r²SCAN predicts that AgHf2N (Cmcm, no. 63) has a density ρ of 12.70 g/cm³, an E_compound − E_competing phases of 28 meV/atom, a cohesive energy of 6.10 eV/atom and a density of states at the Fermi energy of 0.30 per eV per atom.
r²SCAN gives In2RuY (Cmcm, no. 63) a density ρ of 8.01 g/cm³, an E_compound − E_competing phases of 29 meV/atom, a cohesive energy of 4.23 eV/atom and a density of states at the Fermi energy of 0.45 per eV per atom.